Calculated properties

Within r2SCAN+rVV10, a sheet of GeIn2Te4 (R-3m) (2 monolayers) is found to have a vacuum work function of 5.3 eV.